Calculations on Ge₂BiSbTe₄Se (Cm, #8) with AM05 (remark: doubtful: it includes the strain energy of another functional's geometry) yield an enthalpy of formation of -0.11 eV atom⁻¹.
Calculations on an isolated sheet of BiSbSeTe₂ (C2/m, #12) (1-layer-thick film) with PBEsol (remark: doubtful: it includes the strain energy of another functional's geometry) yield an enthalpy of formation of -0.21 eV atom⁻¹.
Calculations on Bi₂IBr (C2/m, #12) with MACE-MPA-0+D3(BJ) (machine-learned potential) yield an enthalpy of formation of -0.61 eV atom⁻¹.
Calculations on Nb₂VSi₆ (C222, #21) with PBEsol yield an enthalpy of formation of -0.62 eV atom⁻¹.
With LDA, we obtain for TiO2 (I4/mmm) an enthalpy of formation of -3.35 eV atom⁻¹. Measurements on TiO2 (phase not stated) find a formation enthalpy of -944.7 kJ/mol (298 K).
With r²SCAN, we obtain for Au₅CuSn₆ (P3̄m1, #164) (remark: doubtful: it includes the strain energy of another functional's geometry) an enthalpy of formation of -0.12 eV atom⁻¹.
Calculations on SrCaPbTiO₆ (I4̄, #82) with PBEsol yield an enthalpy of formation of -2.46 eV atom⁻¹.
With PBE+D3(BJ), we obtain for Ge₅SiP₆ (Cm, #8) an enthalpy of formation of -0.04 eV atom⁻¹.
Calculations on Sn7PbS2Se2Te4 (P1) with PBEsol yield an enthalpy of formation of -0.37 eV atom⁻¹.
Calculations on HCdOCl (P6₃mc, #186) with MACE-MPA-0 (machine-learned potential) yield an enthalpy of formation of -1.24 eV atom⁻¹. Experiment gives it a formation enthalpy of -119 kcal/mol (298 K).
With LDA, we obtain for Na2Cd3S4 (P-43m) (remark: doubtful: it includes the strain energy of another functional's geometry) an enthalpy of formation of -0.82 eV atom⁻¹.
With WC, we obtain for HfMoCo₂Si₂ (Pmn2₁, #31) (remark: doubtful: it includes the strain energy of another functional's geometry) an enthalpy of formation of -0.72 eV atom⁻¹.